Computed values

compound	symmetry	case	method	remark	result
H/Ru(0001) (1 ML, fcc hollow)	-	surface Ru atom (bonded to 3 H and 9 Ru, and to C of the adsorbate; 0.7 Å above the adsorbate-free surface's top heavy atom) beside intact adsorbed 1,3-dimethylimidazol-2-ylidene, coverage 0.99 per nm²	r²SCAN+rVV10	at best metastable, as a reacted form is lower	shortest Ru–H bond 1.74 Å; Ru-H bond length (max) 1.77 Å; lower end of the Ru–Ru bond-length range 2.77 Å; longest Ru-Ru bond distance 3.19 Å; bond length between surface Ru and adsorbate C 2.06 Å
aqueous cleavage of the Hf-O bond of Hf(OH)3-OSi(OH)3 (a cluster model of a silicate of Hf) by acid hydrolysis with H3O⁺	-	3 further explicit waters, etchant at 1 mol/L, hydrolysis	PBE0-D3(BJ)/SMD//B3LYP-D4	this method missed its lab check; the metal has fewer neighbors than in many solids, so may react far more easily than its film; the metal may hold too few waters; ωB97M-V's barriers on metals are below measured ones; forms with a further bridge, which can be much lower, were left out	ΔG‡ at 25 °C (maximum rise in G from the reactants or any prior minimum) 57.1 kJ/mol; log10 k (Eyring, per bond, k in s⁻¹, 25 °C, 1 M etchant) 2.8
ZnGaInO4	P2/m	P_O defect, with its cations ordered, on the O site with 3 In + 1 Zn neighbours at a mean 2.12 Å, net spin 0 μB at charge +7 and 1 μB at charge +6, in a metastable form at charge +7	r2SCAN	it has rearranged away from the named sites; one charge is never the lowest (negative U); an unsure charge correction; one vibration describes it poorly; one charge would lose its carrier to a band; such values missed their lab check	Huang–Rhys S of the final charge state +7 after a vertical transition at the geometry of charge state +6 87; 1D effective phonon energy ħΩ, charge +7, +7/+6 CCD 10 meV; 1D effective phonon energy ħΩ, charge +6, +7/+6 CCD 14 meV
ZrC	Fm-3m	γ-line for a rigid shift of 1/6[-1-12] on the (111) plane	RPBE on r²SCAN geometries	not checked against measurements; the energy rises all the way to the end	unstable SFE with out-of-plane relaxation only 2579 mJ/m²
non-crystalline SiO2 with 4.1 surface OH groups per square nanometer	-	reaction [CH3O3S]* + HfCp(NMe2)3 → NMe2* + [CH3O3S]Hf(C5H5)(NMe2)2 (HfCp(NMe2)3 = (cyclopentadienyl)tris(dimethylamido)hafnium) at a full inhibitor layer of methanesulfonic acid (bound by MeSO3H + OH* → CH3SO3* + H2O; 3.4 per nm²), 1.45 nm² cell	HSE06-D3(BJ)//r²SCAN+rVV10	not checked against measurements; an unconfirmed saddle; one patch of a glass that a learned potential made; the slab has a lower form	transition-state level, with the zero of energy at the separated reactants 0.57 eV; activation barrier from the adsorbed state 1.41 eV
2×1-reconstructed Si(100) slab with both atoms of every dimer singly F-terminated	-	Cl atom (bonded to Si of the surface) of reacted SiHCl3 (split into Cl2FHSi (with F from the slab, with no bond to the surface) and Cl (on Si)), coverage 0.85 per nm²	PBEsol ΔSCF on r²SCAN+rVV10 geometries	not checked against measurements; other products may be lower	Cl 2p3/2 core-level shift with respect to Si-bound Cl in gaseous SiHCl3 -1.57 eV
In-Ga-Zn oxide (amorphous, 2:1:1 metal atomic ratio)	-	O atom (of a hydroxyl; neighbours In at 2.10 Å (which has 5 O), In at 2.17 Å (5 O), In at 2.27 Å (6 O); H at 0.997 Å; 1.0 Å from the defect) at interstitial H (charge +1; as a hydroxyl; nearest metals In at 2.4 Å, In at 2.5 Å, Ga at 2.6 Å, In at 2.8 Å and In at 3.0 Å)	r2SCAN	such values missed their lab check; a learned potential made the glass	NQCC C_Q for ¹⁷O -4.89 MHz; quadrupolar asymmetry parameter η_Q 0.80
Lu/Nb co-doped tetragonal Hf0.5Zr0.5O2 (P42/nmc) with 12.5% Lu and 12.5% Nb on the cation sites	-	stress-free, one quasi-random Hf12Zr12Lu4Nb4O64 cell	PBEsol	the same calculation in r2SCAN+rVV10 missed its lab check	ΔE vs. Pca2_1 10.8 meV per formula unit
Σ29 (423)[11-2] symmetric tilt grain boundary in bcc Ta	-	-	r2SCAN	-	nearest-neighbor Ta-Ta distance (shortest) 2.51 Å
the aqueous cleavage of the In-O bond of In(OH)2(H2O)-OIn(OH)2(H2O) (a cluster model of In2O3) by OH⁻	-	3 further explicit waters, etchant at 1 mol/L, hydrolysis	ωB97M-V/SMD//B3LYP-D4	this method missed its lab check; the change with temperature is unreliable; the metal has fewer neighbors than in many solids, so may react far more easily than its film; the metal may hold too few waters; ωB97M-V's barriers on metals are below measured ones; forms with a further bridge, which can be much lower, were left out	ΔG‡ at 80 °C (maximum rise in G from the reactants or any prior minimum) 26.8 kJ/mol; log10 k (Eyring, per bond, k in s⁻¹, 80 °C, 1 M etchant) 8.9
substrate-free HfO2 film 8 cation layers thick, cut parallel to the (011) plane of the monoclinic P21/c crystal	-	with 4 H2O taken up on each face per 37 Å² cell	r²SCAN+rVV10	not checked against measurements	cation sublattice layer spacing L1–L2 (L1 at the surface, both faces averaged) 1.568 Å; cation sublattice layer spacing L2–L3 (L1 at the surface, both faces averaged) 2.121 Å; cation sublattice layer spacing L3–L4 (L1 at the surface, both faces averaged) 1.551 Å; cation sublattice layer spacing L4–L5 (L1 at the surface, both faces averaged) 2.133 Å
4H-SiC	P6_3mc	nearest-neighbor B_C–F_i pair, in its lowest form at each charge	HSE06	not checked against measurements	(2+/+) level relative to the valence band maximum 0.41 eV; d(E_T − E_V)/dp, +2/+1 level 2 meV/GPa; pressure coefficient of E_C − ε(+2/+1) 1 meV/GPa